Task: estimate the r2SCAN result for a Sr_Ga center in gallium phosphide.
Answer: d_min(Sr–P), q = +1 2.78 angstrom, off-centre displacement of the Sr atom at charge +1 1.09 angstrom, d_min(Sr–P), q = 0 2.71 angstrom, off-centre displacement of the Sr atom at charge 0 0.91 angstrom, d_min(Sr–P), q = -1 2.73 angstrom and off-centre displacement of the Sr atom at charge -1 0.81 angstrom